First-principles data

We ran LAK on r²SCAN geometries on an O atom (bonded to 1 In and 2 Ga; 3.86 Å from the defect) at an O vacancy (charge +2; the missing O was bonded to 2 In and 1 Zn; nearest metals Zn at 2.1 Å, In at 2.2 Å, In at 2.4 Å, Ga at 3.1 Å and Ga at 3.4 Å) in a-InGaZnO4 (remark: such values missed their lab check; a learned potential made the glass) and found that its ¹⁷O quadrupole coupling constant (C_Q) is 5.14 MHz.